Computed values

r²SCAN predicts that ScGe3 (Cmcm) has an elastic constant (C44) of 60.8 GPa, an elastic constant (C55) of 79.9 GPa and an elastic constant (C66) of 59.0 GPa.
r²SCAN gives β-Mg17Al12 an elastic constant (C11) of 104 GPa, an elastic constant (C12) of 29.7 GPa and an elastic constant (C44) of 22.0 GPa.
r2SCAN+rVV10 gives C12H8FeN4S2 (C2/c) an elastic constant (C44) of 3.6 GPa, an elastic constant (C55) of 15.8 GPa, an elastic constant (C66) of 2.1 GPa, an elastic constant (C15) of -11.7 GPa, an elastic constant (C25) of 4.7 GPa and an elastic constant (C35) of -17.2 GPa.
r2SCAN+U gives Co2OF3 (Imma) an elastic constant (C11) of 223 GPa, an elastic constant (C12) of 87.9 GPa, an elastic constant (C13) of 116 GPa, an elastic constant (C22) of 199 GPa, an elastic constant (C23) of 36.3 GPa and an elastic constant (C33) of 282 GPa.
r²SCAN predicts that Y2(CN2)3 (R-3c) has an elastic constant (C11) of 79.3 GPa, an elastic constant (C12) of 55.6 GPa, an elastic constant (C13) of 74.2 GPa, an elastic constant (C33) of 277 GPa, an elastic constant (C44) of 22.5 GPa and an elastic constant (C14) of 2.2 GPa.
r²SCAN gives LaScO2Se (Cmcm) (remark: elastically unstable) an elastic constant (C44) of -7.4 GPa, an elastic constant (C55) of 70.4 GPa and an elastic constant (C66) of -22.6 GPa.
r²SCAN predicts that Rh(Se2O5)(SeO4) (Cc) has an elastic constant (C11) of 82.9 GPa, an elastic constant (C12) of 42.2 GPa, an elastic constant (C13) of 43.5 GPa, an elastic constant (C22) of 97.1 GPa, an elastic constant (C23) of 38.2 GPa and an elastic constant (C33) of 67.1 GPa.
r²SCAN predicts that La4Ag3Sn (I4/mmm) has an elastic constant (C11) of 78.9 GPa, an elastic constant (C12) of 35.3 GPa, an elastic constant (C13) of 49.1 GPa, an elastic constant (C33) of 64.3 GPa, an elastic constant (C44) of 22.8 GPa and an elastic constant (C66) of 8.5 GPa.
r²SCAN gives Au6Zn8Ga (R-3) an elastic constant (C11) of 150 GPa, an elastic constant (C12) of 91.0 GPa, an elastic constant (C13) of 85.5 GPa, an elastic constant (C33) of 171 GPa, an elastic constant (C44) of 26.2 GPa and an elastic constant (C14) of 0.2 GPa.
r²SCAN gives ScHfPt4Al2 (P-6m2) an elastic constant (C11) of 270 GPa, an elastic constant (C12) of 156 GPa, an elastic constant (C13) of 122 GPa, an elastic constant (C33) of 276 GPa and an elastic constant (C44) of 59.1 GPa.
r²SCAN predicts that melilite-type Nd2Be2SiO7 has an elastic constant (C11) of 301 GPa, an elastic constant (C12) of 117 GPa, an elastic constant (C13) of 99.8 GPa, an elastic constant (C33) of 267 GPa, an elastic constant (C44) of 84.5 GPa and an elastic constant (C66) of 97.9 GPa.
r²SCAN predicts that Sc2ZrP (Cmcm) has an elastic constant (C44) of 47.9 GPa, an elastic constant (C55) of 85.0 GPa and an elastic constant (C66) of 71.3 GPa.
r²SCAN gives BaZnOSe (P3m1) an elastic constant (C11) of 98.1 GPa, an elastic constant (C12) of 46.0 GPa, an elastic constant (C13) of 38.9 GPa, an elastic constant (C33) of 73.6 GPa, an elastic constant (C44) of 25.5 GPa and an elastic constant (C14) of -12.9 GPa.
r²SCAN gives LaNi2Sn (Pmma) an elastic constant (C44) of 15.0 GPa, an elastic constant (C55) of 6.3 GPa and an elastic constant (C66) of 60.7 GPa.
r²SCAN gives ZrPO4 (Cm) an elastic constant (C11) of 174 GPa, an elastic constant (C12) of 37.7 GPa, an elastic constant (C13) of 43.5 GPa, an elastic constant (C22) of 278 GPa, an elastic constant (C23) of 53.7 GPa and an elastic constant (C33) of 140 GPa.
r²SCAN predicts that FeSi (P21/c) has an elastic constant (C11) of 364 GPa, an elastic constant (C12) of 134 GPa, an elastic constant (C13) of 106 GPa, an elastic constant (C22) of 419 GPa, an elastic constant (C23) of 123 GPa and an elastic constant (C33) of 259 GPa.
r²SCAN gives La2Ir2Ga (Immm) an elastic constant (C44) of 13.6 GPa, an elastic constant (C55) of 20.5 GPa and an elastic constant (C66) of 31.2 GPa.
r2SCAN+rVV10 predicts that Pt2S3 (R-3m) has an elastic constant (C11) of 202 GPa, an elastic constant (C12) of 68.6 GPa, an elastic constant (C13) of 32.2 GPa, an elastic constant (C33) of 39.9 GPa, an elastic constant (C44) of 31.1 GPa and an elastic constant (C14) of 16.0 GPa.
r2SCAN+U predicts that NiPtO4 (Cmmm) has an elastic constant (C44) of 84.8 GPa, an elastic constant (C55) of 85.3 GPa and an elastic constant (C66) of 18.5 GPa.
r2SCAN+rVV10 gives Y4Se3S2 (C2/m) an elastic constant (C46) of -12.9 GPa.
r²SCAN gives CsScH2As2O8 (P-1) an elastic constant (C44) of 28.7 GPa, an elastic constant (C55) of 20.8 GPa, an elastic constant (C66) of 22.7 GPa, an elastic constant (C14) of 4.3 GPa, an elastic constant (C15) of 2.0 GPa and an elastic constant (C16) of 2.8 GPa.
r²SCAN gives La2Mg4RuCu (Amm2) an elastic constant (C11) of 69.4 GPa, an elastic constant (C12) of 47.7 GPa, an elastic constant (C13) of 29.0 GPa, an elastic constant (C22) of 73.7 GPa, an elastic constant (C23) of 29.2 GPa and an elastic constant (C33) of 83.5 GPa.
r²SCAN gives Sc3CoP2 (Pnma) an elastic constant (C44) of 80.9 GPa, an elastic constant (C55) of 73.7 GPa and an elastic constant (C66) of 84.5 GPa.
r2SCAN+rVV10 predicts that C19H24Cl2N2O9 (P1) has an elastic constant (C45) of 1.6 GPa, an elastic constant (C46) of 0.5 GPa and an elastic constant (C56) of 2.2 GPa.
r²SCAN gives ZrPd2Pt8 (C2/m) an elastic constant (C11) of 332 GPa, an elastic constant (C12) of 212 GPa, an elastic constant (C13) of 159 GPa, an elastic constant (C22) of 298 GPa, an elastic constant (C23) of 215 GPa and an elastic constant (C33) of 322 GPa.
r2SCAN+U gives BaVO3 (P1) an elastic constant (C11) of 228 GPa, an elastic constant (C12) of 78.3 GPa, an elastic constant (C13) of 53.7 GPa, an elastic constant (C22) of 240 GPa, an elastic constant (C23) of 53.8 GPa and an elastic constant (C33) of 249 GPa.
r²SCAN gives Mg8In2Sn (C2/m) an elastic constant (C11) of 72.1 GPa, an elastic constant (C12) of 27.0 GPa, an elastic constant (C13) of 36.5 GPa, an elastic constant (C22) of 78.8 GPa, an elastic constant (C23) of 28.0 GPa and an elastic constant (C33) of 71.4 GPa.
r²SCAN gives BaPd3Si2 (C2/m) an elastic constant (C44) of 37.0 GPa, an elastic constant (C55) of 46.4 GPa, an elastic constant (C66) of 52.9 GPa, an elastic constant (C15) of -6.8 GPa, an elastic constant (C25) of 0.8 GPa and an elastic constant (C35) of 8.8 GPa.
r²SCAN gives Ni9InSn2 (P4/mmm) an elastic constant (C11) of 260 GPa, an elastic constant (C12) of 137 GPa, an elastic constant (C13) of 144 GPa, an elastic constant (C33) of 258 GPa, an elastic constant (C44) of 107 GPa and an elastic constant (C66) of 108 GPa.
r2SCAN+rVV10 gives Si2Se (Cmcm) an elastic constant (C44) of 29.2 GPa, an elastic constant (C55) of 23.5 GPa and an elastic constant (C66) of 12.4 GPa.
r2SCAN+rVV10 gives C14H8N2S2 (P21/c) an elastic constant (C11) of 15.7 GPa, an elastic constant (C12) of 13.3 GPa, an elastic constant (C13) of 8.5 GPa, an elastic constant (C22) of 22.4 GPa, an elastic constant (C23) of 9.6 GPa and an elastic constant (C33) of 24.0 GPa.
r²SCAN predicts that Ba3Sc4O9 (R-3) has an elastic constant (C11) of 248 GPa, an elastic constant (C12) of 84.8 GPa, an elastic constant (C13) of 60.2 GPa, an elastic constant (C33) of 279 GPa, an elastic constant (C44) of 44.1 GPa and an elastic constant (C14) of -6.9 GPa.